α-cristobalite SiO2(101) with 4.9 single silanols per nm², band of the O-H stretch of weakly hydrogen-bonded OH bonded to Si (2 modes per cell) at the reacting site before the step B-O-H* + HfCl4 → B-O-HfCl3* + HCl (earlier: BCl3 binds at O-H and loses Cl as HCl, then H2O replaces the grafted group's Cl with OH, releasing HCl (twice)), 1.6 nm² cell
functional: rev-vdW-DF2
mean length of the bonds involved in the stretch: 0.977 Å

HZO (No. 7), Ta_Hf-Sr_Hf associate, ordered alloy, ground-state structure in each charge state
functional: DD-r2SCAN
remark: not checked against measurements
defect relaxation volume in charge state -2 at EF = E_VBM: 13.6 Å³
V_rel (q = -2, EF = CBM): 9.3 Å³

α-Al2O3(0001) (hydroxylated, bridging OH: 15.3 nm⁻²), band of the bend of OH bonded to two Al (mixed with the rock of CH3 bonded to Si; the lower in wavenumber of 2 such; 6 modes per cell) at the reacting site before the step O-SiMe3* + TiCl4 → O-TiCl3* + SiMe3Cl (earlier: SiMe3(NMe2) binds at O-H and loses NMe2 as HNMe2), 1.4 nm² surface cell
functional: rev-vdW-DF2
remark: not checked against measurements
integrated IR absorption intensity per cell, polarised along the surface normal: 76 km/mol

wurtzite GaN with 8.33% Ca and 8.33% Sn on the cation sublattice, stress-free, single Ga40Ca4Sn4N48 special quasirandom structure, lowest-barrier path found without constraints for polarization reversal in 48 formula units
functional: HSE06 on r2SCAN+rVV10 geometries
remark: not checked against measurements
activation barrier for ferroelectric switching: 89.7 meV per formula unit

(OH + H)/Ge(100)-(2×1) (one pair per dimer, all OH on one side of the row), I atom (bonded to Ge of the surface) of reacted SiH2I2 (split into H3IO2Si (with H2O2 from the slab, with no bond to the surface), H (on Ge) and I (on Ge)), adsorbed at a surface density of 0.78 × 10¹⁴ per cm²
functional: r2SCAN+rVV10
remark: other products may be lower
I–Ge bond length to the surface: 2.59 Å
vertical distance above the highest heavy atom of the adsorbate-free surface: 0.7 Å

bare SnO2(110) in the rutile structure, ordered monolayer of the carboxylic acid C19H38O2 (R-COOH → RCOO* + H*, R = octadecyl, H* on a surface anion)
functional: BEEF-vdW on rev-vdW-DF2 geometries
remark: not checked against measurements; sensitive to the slab's thickness; a small difference, which magnifies errors
reaction energy per additional molecule as coverage goes from 2.33 to 3.11 nm⁻² (negative if favourable): -2.3 eV

protolytic elimination of HBr from SiBr4 + (CH3)3CNH2 to form SiBr3NHC(CH3)3 in the gas phase
functional: transition-state theory with Eckart tunneling on ωB97M-V//ωB97X-D3(BJ)
remark: this method missed its lab check on rates
log10 of the high-pressure-limit rate constant (cm³ molecule⁻¹ s⁻¹) at 100 °C: -20.6
log10 of the high-pressure-limit rate constant (cm³ molecule⁻¹ s⁻¹) at 200 °C: -19.6
log10 of the high-pressure-limit rate constant (cm³ molecule⁻¹ s⁻¹) at 300 °C: -18.9
log10 of the high-pressure-limit rate constant (cm³ molecule⁻¹ s⁻¹) at 400 °C: -18.4

CH2CCHC on the (111) surface of iridium precovered with 3.9 nitrogen atoms per nm², supercell area of 1.03 nm²
functional: r2SCAN+rVV10//rev-vdW-DF2
remark: the same calculation in rev-vdW-DF2 missed its lab check on clean surfaces
formation energy with CH4(g) and H2(g) as reference states: 4.68 eV
ΔE_ads relative to the clean surface (positive = weaker adsorption): 0.85 eV

amorphous InGaZnO4, reaction Ga-O + NH3 → Ga-NH2 + H-O of one molecule with one Ga-O bond, at one 1.91 Å bond picked for a low transition state, with the attacked Ga bonded to 5 O, and the leaving O to 2 Ga and 1 In at angles of 104° and 105° to the bond
functional: r2SCAN+rVV10
remark: barely checked against measurements; a learned potential made the glass; other bonds change too; probably about 0.2 eV too low, to judge by coupled cluster on molecules; the search is unsure in glasses with a metal
transition-state energy relative to the gas-phase molecule and pristine glass: 0.17 eV

4H-silicon carbide (No. 186), O_i-Sc_Si associate, 4H polytype, charge +1, spin 1, on the quasi-cubic site of Si, about C1 symmetry, nucleus: Si with 1 O at 1.68 Å and 3 C at 1.84 to 1.86 Å, 2.63 Å from the atom with the most spin
functional: DD-PBE0 on HSE06 geometries
remark: the ground state is unsure
local spin population from Voronoi analysis: 0.013 electrons

bare wurtzite ZnO(10-10), Cl atom (in Cl3Si; bonded to Si, and to Zn of the surface; Cl-Si 2.10 Å, Cl-surface Zn 2.56 Å) of the adsorbed product of the step Si2Cl6 → SiCl3* + SiCl3* (SiCl3 = trichlorosilyl), coverage 0.75 per nm²
functional: r2SCAN ΔSCF on r2SCAN+rVV10 geometries
remark: its lab check passed, but had no case like this; the product may have lower forms
Cl 2p3/2 binding energy (referenced to the vacuum level of the adsorbate-free surface, calibrated to one measured line): 205.75 eV

titanium trialuminide (No. 139), anti-site disordering, D0₂₂, LRO parameter 0.00 on a scale from 0 (random) to 1 (ordered), ferromagnetic initial moments
functional: PBEsol
remark: a cell changed shape, which a film might not allow; relaxed without spin
density of states at the Fermi level: 0.65 states/(eV atom)
excess energy per atom over the defect-free crystal: 0.212 eV/atom

polar o-phase (Pca21) ZrO2(001) capacitor with VO2-terminated SrVO3(001) top and bottom electrodes shorted together, film 8 cation planes thick, SrVO3 (cubic perovskite) strained to fit the film, abrupt monodomain interfaces, cubic-fluorite reference for polarization
functional: r2SCAN+rVV10
remark: the same calculation in HSE06 missed its lab check; the electrode is strained by up to 6.3%; an electrode reconstructed; sensitive to spin
hole SBH at the interface on the head side of the polarization vector: 1.81 eV

amorphous InZnO_x (In/Zn = 1/5), O atom (bonded to 4 Zn at 1.97 to 2.03 Å), defect-free, melt-quenched sample 3
functional: HSE06 on r2SCAN geometries
remark: such values missed their lab check; a learned potential made the glass
oxygen-17 quadrupolar coupling C_Q: -2.29 MHz

gas-phase dissociative ionization e⁻ + Cr(CO)4(PMe3) → Cr(CO)3(PMe3)⁺ + CO + 2 e⁻
functional: ωB97M-V//ωB97X-D3(BJ)
remark: not checked against measurements; far from the other functionals; a ground state's spin is unsure
thermodynamic threshold energy at 0 K: 7.04 eV

wurtzite AlN (P63mc), Zn on Al's site, charge +1, spin 1, about Cs symmetry, nucleus: Al with 4 N at 1.87 to 1.90 Å, 1.9 Å from the atom with the most spin, mean of 2 alike
functional: DD-PBE0 on HSE06 geometries
quadrupole coupling constant CQ(²⁷Al): 3.91 MHz
local spin population from Voronoi analysis: -0.002 electrons

adsorbed AlH(CH3) on Al3Sc(111) (mixed Al/Sc termination, Cl precoverage 8.6 nm⁻²), supercell area of 1.16 nm²
functional: rev-vdW-DF2
remark: an adsorbed state may be short-lived
closest Al(ads)–Sc(surf) contact: 3.32 Å
closest H(ads)–Al(surf) contact: 1.84 Å
closest H(ads)–Sc(surf) contact: 2.17 Å
intra-adsorbate Al–C bond length: 1.94 Å
intra-adsorbate C–H bond length: 1.10 Å
intra-adsorbate Al–H bond length: 1.78 Å

gas-phase ligand exchange Mo((CH3)3CN)2Cl2 + AlH3 → MoH((CH3)3CN)2Cl + AlH2Cl
functional: transition-state theory with Eckart tunneling on PBE0-D3(BJ)//ωB97X-D3(BJ)
remark: not checked against measurements; in ωB97M-V at 300 °C it's limited by collisions, so only an upper bound; overstated, as the saddle lies below the reactants; the pair may be trapped as a complex
log10 of the high-pressure-limit rate constant (cm³ molecule⁻¹ s⁻¹) at 100 °C: -9.4
log10 of the high-pressure-limit rate constant (cm³ molecule⁻¹ s⁻¹) at 200 °C: -9.3
log10 of the high-pressure-limit rate constant (cm³ molecule⁻¹ s⁻¹) at 300 °C: -9.3
log10 of the high-pressure-limit rate constant (cm³ molecule⁻¹ s⁻¹) at 400 °C: -9.2

perovskite BaZrO3 supercell of 8 formula units with 1 Zr replaced by Sc and another 1 by Nb, minimum-energy configuration among those sampled, fully optimized, C2/m symmetry, a ≤ b ≤ c in pseudocubic notation
functional: PBEsol
remark: the same calculation in PBEsol on the r2SCAN+rVV10 structure missed its lab check
high-frequency dielectric constant along a: 5.01
ε^∞_bb: 5.04
electronic (ion-clamped) permittivity along c: 5.04

H interstitial near the 4H-SiC(11-20)/nitrided SiO2 interface, 4.9 Å from interface 2 in a-SiO2, bonded to 1 O for q = +1 and to 1 Si for q = -1
functional: HISS
remark: one site in one model; its depth differs with its charge; the same calculation in HSE06 missed its lab check
spacing of the (q/q−1) and (q+1/q) charge transition levels, U_eff = ε(q/q−1) − ε(q+1/q), at q = 0: -0.89 eV

bare Rh(111), loss peak (mostly the symmetric C-H stretch of CH3 bonded to O) in the infrared difference spectrum (after less before, reacting groups only, field normal to the surface, 20 cm-1 line width) of the step OMe* → O* + CH3* (earlier: OMe is adsorbed alone), 1.0 nm² cell
functional: r2SCAN+rVV10
remark: not checked against measurements; the product may have lower forms
loss of infrared intensity per cell, expressed as that of a single line of equal height: 21 km/mol

the fifth transition state in the aqueous cleavage of the Ge-O bond of Ge(OH)F2-OSiH3 (a cluster model of SiGe's oxide) by F⁻, 3 further explicit waters, etchant at 1 mol/L, associative path; at this point: Ge-O breaks
functional: B3LYP-D4/C-PCM
Ge–O distance to the leaving group: 2.776 Å
abs(ν_imag): 71 cm^-1

hydroxyl-terminated β-Ga2O3(010), 5.8 terminal OH and 5.8 bridging OH per nm², reaction O-H* + Ti(NMe2)4 → O-Ti(NMe2)3* + HNMe2 (first ligand exchange), 1.37 nm² supercell
functional: ωB97M-V//r2SCAN+rVV10
remark: not checked against measurements
energy of adsorption before reaction, with negative values for bound states: -1.11 eV
reaction energy ΔE, separated reactants → separated products: -1.42 eV
E(separated products, best site found) − E(separated reactants): -1.71 eV
E(adsorbed products) − E(separated reactants), before desorption: -1.81 eV
desorption energy of the gas-phase product: 0.40 eV

carbon at a Σ3 (110) twist grain boundary in body-centered cubic tungsten, interstitial dopant, areal concentration 4.69×10¹⁸ m⁻²
functional: PBEsol + SOC + Landauer transport
remark: the same calculation in r2SCAN missed its lab check on pure metals' clean boundaries; the functionals differ widely on the added resistance; may not be converged
added area-specific resistance vs. the undoped boundary: -0.090 fΩ m²
RA product: 1.56 fΩ m²
R̄: 53.9 %
specific Landauer conductance (per unit area): 0.3458 ×10¹⁵ S/m²